Calculated properties

rev-vdW-DF2 run on the reaction MoF5* → MoF4* + F* on Mo(110) precovered with 10.7 O per nm², 1.12 nm² cell (remark: the layer has a lower arrangement that the search missed; the barrier may be too high, as the path starts above the reactants' lowest state; the layer rearranges into a higher form than its reference, and a lower one may exist) finished: molybdenum-fluorine distance in the activated complex (bond being broken) = 2.66 Å, abs(ν_imag) at the TS, rigid slab = 84 1/cm, net atomic Bader charges summed over the adsorbate in the transition state = -1.18 e, E_ZPE(TS) − E_ZPE(IS) = -0.01 eV